First-principles data

Formula  Space group  Method  CIELAB lightness  a*  b* (CIELAB color)  Chroma C*
Rh6NiMo5  Immm, no. 71  r²SCAN  86  1  0.00  1
Al2Pd5Si  Pbam, no. 55  r²SCAN  77  -1  3  4